{"formula": "InGaZnO4", "sg": "P2/m", "case": "Sn on In's site next to a vacancy of O, with its cations ordered, on the In site with 6 O neighbours at a mean 2.19 Å and the O site with 1 Ga + 3 In neighbours at a mean 2.15 Å, net spin 0 μB at charge +3 and 1 μB at charge +2, in a metastable form at charge +2", "xc": "DD-r2SCAN", "remark": "one charge is never the lowest (negative U); the pair isn't bound at some charges", "transition level above valence band (+3/+2) [eV]": 3.04, "transition level below conduction band (+3/+2) [eV]": 1.04}